Simulation summary

La2Sc2CSb2 (space group I4/mmm) by r²SCAN => ε_2 at 0.5 eV excluding the intraband (Drude) term 38, ε_2 at 0.75 eV excluding the intraband (Drude) term 19, ε_2 at 1 eV excluding the intraband (Drude) term 13, ε_2 at 1.25 eV excluding the intraband (Drude) term 9.5, ε_2 at 1.5 eV excluding the intraband (Drude) term 7.8, ε_2 at 2 eV excluding the intraband (Drude) term 8.0